Task: estimate the rev-vdW-DF2 result for WO(N(CH3)2) adsorbed on W(110).
Answer: nearest-neighbor distance from adsorbate W to surface W 2.54 Å, minimum adsorbate–surface N–W distance 2.24 Å, minimum adsorbate–surface O–W distance 1.97 Å, tungsten–nitrogen bond length in the adsorbate 2.14 Å, carbon–nitrogen bond length in the adsorbate 1.48 Å and tungsten–oxygen bond length in the adsorbate 1.90 Å